First-principles data

RuCuAl$_{2}$ (Fm-3m), (110)-oriented surface, 4.2 Å film by DFT-PBEsol -> surface energy 1.73 J/m²